DFT results

The F-Sc pair (F_C–Sc_Si) in 4H-CSi was studied in r2SCAN, where its complex binding energy (energy released on pairing) for (F_C–Sc_Si)[+2] formed from F_C[+3] + Sc_Si[-1] equals 2.81 eV, its complex binding energy (energy released on pairing) for (F_C–Sc_Si)[+1] formed from F_C[+2] + Sc_Si[-1] equals 2.55 eV, its complex binding energy (energy released on pairing) for (F_C–Sc_Si)[0] formed from F_C[+1] + Sc_Si[-1] equals 1.96 eV and its complex binding energy (energy released on pairing) for (F_C–Sc_Si)[-1] formed from F_C[0] + Sc_Si[-1] equals 1.99 eV. The Si-O pair (Si_Hf–O_i) in o-HfO2 in Pca2_1 was studied in HSE06 (remark: some electrons of Si_Hf–O_i(-4) may be the host's own), where its complex binding energy (energy released on pairing) for (Si_Hf–O_i)[-4] formed from Si_Hf[-2] + O_i[-2] equals 0.29 eV.